Simulation summary

Compound & Space group & System & Theory & Remark & Result \\
\hline
ZrSnS3Se & P3m1 & substitutional tantalum on the zirconium site (site 2 of 2), substituted fraction x = 1/6 & RS-DDH & doubtful & computed largest gap near EF 0.334 eV; net μ_spin per cell 0.500 μ_B; largest on-site spin moment 0.130 μ_B \\
Sc3Co2Al4 & P-6 & neutral cobalt-on-aluminum antisite defect (11-fold site), 27 atoms/cell & GGA-PBEsol & - & average displacement of first-nearest-neighbor atoms away from the defect site -0.084 Å; largest host-atom relaxation distance 0.108 Å \\
FeZn2 & Cmcm & (001) facet, 12.6 Å thick & GGA-PBEsol & - & magnetic moment per atom 0.7 μB/atom \\
HfRhPtIn & - & (100)-oriented slab, slab thickness of about 8 Å & r²SCAN & - & electronic DOS in a window of about ±0.2 eV centered on the Fermi energy 0.569 states/eV per atom \\
hexagonal zirconium monoxide & P-62m & - & MN12-L & - & electronic DOS in a window of about ±0.4 eV centered on the Fermi energy 0.001 states/eV per atom \\
FeCo2Ni5 & Cmmm & - & PBEsol+SOC & - & magnetic moment per atom 1.1 μB/atom \\
PbSn5Se6 & C2/m & (010) facet, 6.3 Å thick & r²SCAN & - & mean distance to the closest neighbouring atom 2.908 Å; vertical distance between the film's topmost and bottommost nuclei 4.053 Å; smallest interatomic separation 2.841 Å \\
AgGaS2 (silver gallium sulfide) & Pmn21 & (100) facet, 7.8 Å thick & HSE & - & mean distance to the closest neighbouring atom 2.280 Å; vertical distance between the film's topmost and bottommost nuclei 6.877 Å; smallest interatomic separation 2.145 Å \\